HISS run on substitutional Sn on an In site near the amorphous Al₂O₃/amorphous In₃GaZn₂O₈ interface, 2.4 Å into the amorphous In3GaZn2O8 from interface 1 (remark: one site in one model; shallow levels aren't counted) finished: thermodynamically stable charge state for all Fermi levels in the gap of amorphous In₃GaZn₂O₈ = 1 e
DFT-r2SCAN run on an O vacancy with added H and F near the interface of amorphous HfO2 on amorphous In3GaZn2O8, 0.1 Å into the amorphous HfO2 from interface 1 (remark: one site in one model; shallow levels aren't counted) finished: thermodynamically stable charge state for all Fermi levels in the gap of amorphous In₃GaZn₂O₈ = 2 e